When orthorhombic ZrHfBa2S3O3 (Cmmm) is calculated with SevenNet-0 (machine-learned potential) (remark: doubtful: the cell and its end members may not have kept one structure), the ΔE_mix vs. P4/mmm Ba2HfZrO6 and P4/mmm Ba2HfZrS6 is 148.6 meV/atom. We ran DFT (LDA) on orthorhombic ZrHfBa2SO5 (Imma) (remark: doubtful: it includes the strain energy of another functional's geometry) and found that its ΔE_mix vs. P4/mmm Ba2HfZrO6 and P4/mmm Ba2HfZrS6 is 63.70 meV/atom.